formula	symmetry	method	result
orthorhombic Pd5CuSn2	Pbam	r2SCAN meta-GGA	C44 57.0 GPa; C55 62.0 GPa; C66 33.9 GPa
trigonal BiAlIrO6	P-31c	r2SCAN meta-GGA	zz component of the Bi electric-field-gradient tensor in its principal axis system -12.7 ×10²¹ V/m²; quadrupole asymmetry parameter for bismuth 0.11; modulus of the bismuth nuclear quadrupole coupling e²Qq/h 129 MHz; maximum bismuth nuclear quadrupole resonance (NQR) frequency 21.5 MHz; zz component of the Al electric-field-gradient tensor in its principal axis system 0.28 ×10²¹ V/m²; quadrupole asymmetry parameter for aluminum 0.31
Li3MoBr8	P2	HSE06 hybrid DFT	calculated Eg (one spin channel) 1.85 eV
ramanite-(Rb) (RbB5O6(OH)4·2H2O)	-	r2SCAN+rVV10 shifted to the HSE06 gap	photon energy at which the direct absorption coefficient reaches 1 μm⁻¹ 8.18 eV; calculated absorption threshold measured from the band-gap energy 0.68 eV; photon energy at which the direct absorption coefficient reaches 10 μm⁻¹ 9.51 eV; direct contribution to the absorption coefficient at 589 nm 0.00 per μm; ideal solar conversion efficiency of a 0.5 micron thick PV cell without phonon-assisted absorption 0.0 %